Calculations on Al(C$_2$H$_5$)$_2$I on the (101) face of Al/Cu-terminated θ-CuAl$_2$ with rev-vdW-DF2 (remark: a bond is so stretched that an adsorbate may be little more than its pieces) yield a closest Al(ads)–Cu(surf) contact of 2.42 Å, a nearest-neighbor distance from adsorbate Al to surface Al of 3.11 Å, a closest I(ads)–Al(surf) contact of 2.66 Å, a closest I(ads)–Cu(surf) contact of 2.87 Å, an adsorbate Al–C bond length of 1.99 Å and an adsorbate C–C bond length of 1.54 Å.